Formula & Space group & Functional & Mean Bader effective charge QB of Nb [e] & Mean Bader effective charge QB of Ru [e] \\
\hline
Nb11Ru & No. 71 & r²SCAN & 0.13 & -1.46 \\